Computed values

With r2SCAN+rVV10, we obtain for a loss peak (mostly the O-H stretch of weakly hydrogen-bonded OH bonded to Ga) in the infrared difference spectrum (after less before, reacting groups only, field normal to the surface, 20 cm-1 line width) of the step O-H* + O-AlMe2* → (O)2AlMe* + CH4 (earlier: AlMe3 monomer binds at O-H and loses Me as CH4) on amorphous InGaZnO4 surface carrying 6.9 × 10¹⁴ OH/cm² (slab model with a cell area of 1.2 nm²) (remark: not checked against measurements; one small patch, and a learned potential made the glass; noisy force constants; the product may have lower forms) an infrared intensity lost (per cell, as that of one line of the same height) of 17 km/mol.

With r2SCAN+rVV10, we obtain for a loss peak (mostly the O-H stretch of hydrogen-bonded OH bonded to Si) in the infrared difference spectrum (after less before, reacting groups only, field normal to the surface, 20 cm-1 line width) of the step O-MoCl4* + H2O → O-MoCl3(OH)* + HCl (earlier: MoCl5 binds at O-H and loses Cl as HCl) on α-cristobalite SiO2(101) with 4.9 single silanols per nm² (1.6 nm² cell) (remark: not checked against measurements; the product may have lower forms) an infrared intensity lost (per cell, as that of one line of the same height) of 100 km/mol.